Simulation summary

| compound | system | functional | remark | change from r2SCAN in the barrier to migrate 10 Å from its lowest site [eV] |
|---|---|---|---|---|
| interstitially incorporated Ti in amorphous HfO2 | charge +4, mean over cells | RPA on r2SCAN's orbitals | not checked against measurements; a learned potential made the glass; a saddle is unconfirmed; a lower path may be missing; may be too low, as a lower state was found; from 1 of 4 cells | 0.13 |
| an extra W atom in amorphous TiO2 | charge +6, mean over cells | RPA on r2SCAN's orbitals | not checked against measurements; a learned potential made the glass; a saddle is unconfirmed; a lower path may be missing; from 1 of 3 cells | -0.07 |